* wurtzite magnesium selenide: GW (G₀W₀@PBE) computed band gap 4.1 eV [experimental value: MgSe (zinc blende, F-43m): band gap = 4.05 eV (300 K)]